Calculated properties

Formula  System  Theory  Remark  Result
O vacancy near the SiO2/polar-GaN interfaces  interface 2, GaN (000-1) (N face)/amorphous SiO2, d = 4.8 Å into the SiO2, site bonded to 2 Si atoms  r2SCAN meta-GGA  one site in one model; a metastable level in HSE06; a nearby site is lower; a lower state of another sort isn't counted; the same calculation in HSE06 missed its lab check  transition level above valence band of GaN (+2/+1) 0.84 eV
near-interface Ge vacancy in a pseudomorphic Si0.5Ge0.5/Si(001) heterostructure  7.8 Å into Si0.5Ge0.5 from interface no. 1, site having 2 Ge and 2 Si atoms as bonding partners  HISS  one site in one model; a nearby site is lower; a lower state of another sort isn't counted; the same calculation in HSE06 missed its lab check  effective correlation energy U (charge -1) 0.22 eV
clean Ru(0001)  inhibitor layer of butanal (bound by butanal → C4H7O* + ½ H2), surface cell area 1.57 nm²  optB88-vdW//r2SCAN+rVV10  r2SCAN+rVV10 missed its lab check on layers' densities and losses  reaction energy per added molecule (from 3.8 to 4.4 per nm²) -0.18 eV
free-standing (11-20)-cut membrane of corundum-structured Al2O3 (R-3c) comprising 5 cationic layers  hkl relative to a 4.8 Å × 4.8 Å × 13.0 Å cell, unpassivated  r2SCAN+rVV10  not checked against measurements; the k-mesh can miss a band edge  ionisation energy (mean of both faces) 7.27 eV; electron affinity (mean of both faces) 3.26 eV; theoretical band gap (counting any surface states) 4.01 eV
a-InGaZnO (In:Ga:Zn = 5:1:3)  In atom (with a share of the trapped electrons; neighbours O at 2.15, 2.26, 2.29, 2.38 and 2.65 Å; nearest metal In at 3.04 Å; 4.92 Å from the defect) at an O vacancy holding one H (charge -1; as H on metal; the missing O was bonded to 3 In and 1 Zn; nearest metals In at 1.7 Å, Zn at 2.1 Å, In at 2.5 Å, In at 2.6 Å and In at 3.4 Å)  r2SCAN ΔSCF  not checked against measurements; a learned potential made the glass; it may ionize in a larger cell; metals trap two of the electrons, and in HSE06 such forms are almost never as stable as charge +1; without the cell's charged background, about 0.2 eV higher per unit of positive charge  core-level In 3d binding-energy shift (relative to its element's mean in the defect-free film) -0.23 eV
clean Mo(110)  reaction Mo(CO)6 → Mo(CO)5* + CO* at a full inhibitor layer of butanethiol (bound by BuSH → C4H9S* + ½ H2; 5.9 per nm²), surface cell area 1.54 nm²  optB88-vdW//r2SCAN+rVV10  not checked against measurements; a higher saddle may lie on the way; the inhibitors move aside, over an unknown barrier; the top may be a constrained point on the way into the layer  transition-state energy (relative to the separated reactants) 1.97 eV; shift of the transition-state energy by the inhibitor (inhibited less uninhibited surface, each at its best site) 6.28 eV
aqueous conversion of [Cu(C3H2O4)2(H2O)]³⁻ (T-shaped, singlet, ligand bound by 2 carboxyl O) to [Cu(C3H2O4)2(H2O)]³⁻ (tetrahedral, singlet, ligand bound by 3 carboxyl O)  ligand, in any protonation state: malonate  ωB97M-V/SMD//B3LYP-D4 with no outer waters  not checked against measurements  standard Gibbs energy change at 25 °C 2.2 kJ/mol
gaseous MoCl2Br3⁻  triplet, anion of: tribromodichloromolybdenum  ωB97X-D3(BJ)  -  Hirshfeld charge on the Mo atom 0.46 e; Hirshfeld charge on each Cl atom -0.23 e; least positive Hirshfeld charge on one Br atom -0.38 e; most positive Hirshfeld charge on one Br atom -0.23 e; Hirshfeld spin population on the Mo atom 1.65; Hirshfeld spin population on each Cl atom 0.05
amorphous GaZnO_x (Ga/Zn = 1/2)  O atom (bonded to 1 Ga and 2 Zn at 1.79 to 2.01 Å), quenched sample no. 2, free of defects  LAK on r2SCAN geometries  such values missed their lab check; a learned potential made the glass  quadrupole coupling C_Q of ¹⁷O 4.65 MHz
aqueous conversion of [FeF2(H2O)4]⁺ (octahedral, sextet) to [FeF2(H2O)5]⁺ (pentagonal bipyramidal, sextet)  atom balance closed with H2O(liq)  r2SCAN-D4/SMD//B3LYP-D4 with no outer waters  not checked against measurements  standard Gibbs energy change at 25 °C 41.8 kJ/mol
the Σ43 (335)[1-10] symmetric tilt grain boundary in diamond-cubic Ge  -  r2SCAN meta-GGA  not checked against measurements; may depend on the cell's size  work of separation to the crystal's plain, relaxed faces 2.03 J/m²
amorphous GaZnO_x (Ga/Zn = 1/5)  O atom (neighbours Ga at 1.81 Å (which has 4 O), Zn at 1.90 Å (4 O), Zn at 1.95 Å (3 O); 2.83 Å from the defect) at an O vacancy (charge +1; the missing O was bonded to 1 Ga and 3 Zn; nearest metals Zn at 1.4 Å, Zn at 2.1 Å, Zn at 2.2 Å, Ga at 2.3 Å and Zn at 3.4 Å)  LAK on r2SCAN geometries  a learned potential made the glass; this form is never the stable one in HSE06  net s spin on the atom (in its PAW sphere) 0.004 electrons; net p spin on the atom (in its PAW sphere) 0.043 electrons
CH3C(CH)CH2 adsorbed on Al-terminated RuAl(100)  -  rev-vdW-DF2  this method missed its lab check  formation energy (against CH4(g) and H2(g)) 3.34 eV
W(CH2)(ads) → W(ads) + CH2(ads) on W(110)  -  rev-vdW-DF2  -  W-C distance in the transition state (breaking bond) 3.13 Å; magnitude of the transition state's imaginary frequency (rigid slab) 121 cm-1; net Bader charge on the adsorbate in the transition state -0.97 e; zero-point correction to the forward barrier -0.02 eV
InGaZnO4 with an amorphous structure  In atom (bonded to 5 O; 3.88 Å from the defect) at an O vacancy (charge +2; the missing O was bonded to 2 Ga and 1 Zn; nearest metals Zn at 1.8 Å, Ga at 2.2 Å, Ga at 2.3 Å, Zn at 2.9 Å and Zn at 3.4 Å)  LAK on r2SCAN geometries  such values missed their lab check, which had only other elements; a learned potential made the glass  quadrupole coupling C_Q of ¹¹⁵In -153 MHz
Si(111), with one H on each top Si atom  etch step (*Si)SiH2F → *SiF + SiH2(g) (SiH2 leaving), 1.15 nm² cell  HSE06-D3(BJ)//r2SCAN+rVV10  r2SCAN+rVV10 missed its lab check on desorption; a structure isn't fully relaxed  reaction energy (to the separated products) 3.16 eV
SiO2(101) (α-cristobalite, 4.9 F nm⁻²)  Hf atom (bonded to 4 Cl, and to F of the surface) of intact adsorbed HfCl4, surface coverage 0.61 nm⁻²  HSE06 ΔSCF on r2SCAN+rVV10 geometries  not checked against measurements; less sure for a transition metal in a compound  core-level Hf 4f7/2 binding-energy shift (relative to Hf bonded to 4 Cl in gaseous HfCl4) -0.58 eV
gas-phase dissociation Ti(OMe)3 → Ti(OMe)2 + OCH3  -  PBE0-D3(BJ)//ωB97X-D3(BJ)  not checked against measurements  bond dissociation energy at 0 K 4.44 eV
indium monoantimonide (InSb)  P_i defect  r2SCAN+rVV10 with HSE06 band edges + a hydrogenic model with r2SCAN's band mass  an unsure finite-size correction; a lower state may be missing; spin-orbit coupling matters here, and is left out; this method missed its lab check  transition level above valence band (+1/0) 0.36 eV; transition level below conduction band (+1/0) 0.00 eV
reaction Rh(acac)3* → Rh(acac)2* + acac* on Al/Rh-terminated RhAl(110)  acac: acetylacetonate  harmonic transition-state theory on rev-vdW-DF2  this method missed its lab check on barriers; DFT didn't follow the whole path  log10 of the forward rate constant in s⁻¹ (200 °C) 6.5; log10 of the forward rate constant in s⁻¹ (300 °C) 7.7; log10 of the forward rate constant in s⁻¹ (400 °C) 8.4; log10 of the backward rate constant in s⁻¹ (300 °C, per site at unit coverages) -12.6; log10 of the reaction probability per collision from the gas (300 °C) -3.9
CoCl2(a) → CoCl(a) + Cl(a) on CoSi(100)-Co/Si  -  harmonic transition-state theory on RPBE//rev-vdW-DF2  -  log10 of the forward rate constant in s⁻¹ (200 °C) 7.6; log10 of the forward rate constant in s⁻¹ (300 °C) 8.5; log10 of the forward rate constant in s⁻¹ (400 °C) 9.2; log10 of the backward rate constant in s⁻¹ (300 °C, per site at unit coverages) 10.6; log10 of the reaction probability per collision from the gas (300 °C) 0.0
HfO2(-111) (monoclinic, hydroxylated, terminal OH 2.3/nm², bridging OH 2.3/nm²)  band of the symmetric Si-C stretch of CH3 bonded to Si (one mode per cell) at the reacting site after the step O-H* + SiMe3Cl → O-SiMe3* + HCl, 1.3 nm² surface cell  DFT (PBEsol)  such values missed their lab check in r2SCAN+rVV10; the product may have lower forms  harmonic wavenumber 609 cm-1
Au adatom on single-layer 1T-HfS2  not reacted with the substrate  DFT (PBEsol)  the same calculation in r2SCAN+rVV10 missed its lab check; rests on an intact structure that is metastable against reacting with the surface  binding energy against the free atom (positive if bound) 1.79 eV
the gas-phase dissociative electron attachment e⁻ + AsH(NMe2) → AsH⁻ + NMe2  -  ωB97M-V//ωB97X-D3(BJ)  not checked against measurements  thermochemical threshold energy at 0 K 1.30 eV